r2SCAN meta-GGA run on WRh₃ (P6₃/mmc), (101̄1)-oriented surface, 15.9-Å-thick slab finished: surface energy γ = 3.06 J/m2
HISS run on SrYSe₂F (P4/nmm), (100)-oriented surface, 10.1-Å-thick slab (remark: doubtful: it includes the strain energy of another functional's geometry) finished: surface energy γ = 0.82 J/m2
HSE03 run on Sc₅HfN₆ (C2/m), (010)-oriented surface, 4.7-Å-thick slab (remark: doubtful: it includes the strain energy of another functional's geometry) finished: surface energy γ = 3.14 J/m2
r²SCAN+D3(BJ) run on Hf₅In₃ (P4/mmm), (110)-oriented surface, 8.7-Å-thick slab (remark: doubtful: it includes the strain energy of another functional's geometry) finished: surface energy γ = 1.89 J/m2
DFT (PBEsol) run on YFe₂Ge₂ (I4/mmm), (100)-oriented surface, 5.9-Å-thick slab finished: surface energy γ = 2.01 J/m2
DFT-LDA run on InAuCuBi (P3m1), (112̄0)-oriented surface, 8.7-Å-thick slab (remark: doubtful: it includes the strain energy of another functional's geometry) finished: surface energy γ = 0.89 J/m2
MACE-MPA-0 (machine-learned potential) run on ScHfCuGa (F4̄3m), (110)-oriented surface, 9.2-Å-thick slab finished: surface energy γ = 1.35 J/m2
vdW-DF3-opt2 run on SrPbSe2 (P4/mmm), (110) surface, 12.3 Å film (remark: doubtful: it includes the strain energy of another functional's geometry) finished: surface energy γ = 0.34 J/m2
HSE06 hybrid DFT run on MgCd4Se5 (Cm), (010) surface, 8.6 Å film finished: surface energy γ = 0.34 J/m2
HSE06 hybrid DFT run on RuSbAs (P21/c), (001) surface, 11.4 Å film (remark: doubtful: it includes the strain energy of another functional's geometry) finished: surface energy γ = 2.04 J/m2
r²SCAN+D3(BJ) run on SrIrZn₂ (P6₃/mmc), (101̄0)-oriented surface, 11.2-Å-thick slab (remark: doubtful: it includes the strain energy of another functional's geometry) finished: surface energy γ = 1.29 J/m2
vdW-DF-C09 run on Mg₂Nb₂O₇ (C2/m), (010)-oriented surface, 13.1-Å-thick slab (remark: doubtful: it includes the strain energy of another functional's geometry) finished: surface energy γ = 0.95 J/m2